Computed values

Q: What does optB88-vdW on rev-vdW-DF2 geometries give for an ordered monolayer of the sulfonic acid C10H5F17O3S (R-SO3H → RSO3* + ½ H2, R = 1H,1H,2H,2H-perfluorodecyl) on pristine Mo(110) (areal density 2.38 nm⁻², 1-molecule supercell) (remark: not checked against measurements)?
A: The reaction energy per molecule (from the uncoated surface and the gas, negative if favourable) is -3.60 eV.

Q: What does r2SCAN ΔSCF on r2SCAN+rVV10 geometries give for an N atom (in C2H6N; bonded to 2 C, and to Si of the surface) of reacted ZrCp(NMe2)3 (split into C9H17FN2Zr (with F from the slab, with no bond to the surface) and C2H6N (on Si)) on α-cristobalite SiO2(101) slab with a surface F density of 4.9 atoms/nm² (adsorbed at a surface density of 0.61 × 10¹⁴ per cm²) (remark: not checked against measurements; other products may be lower)?
A: The core-level N 1s binding-energy shift (relative to N bonded to 2 C and Zr in gaseous ZrCp(NMe2)3, a mean over 3 such atoms) is 1.75 eV, the initial-state part of the N 1s shift (relative to N bonded to 2 C and Zr in gaseous ZrCp(NMe2)3, a mean over 3 such atoms) is 1.72 eV and the final-state (screening) part of the N 1s shift (relative to N bonded to 2 C and Zr in gaseous ZrCp(NMe2)3, a mean over 3 such atoms) is 0.03 eV.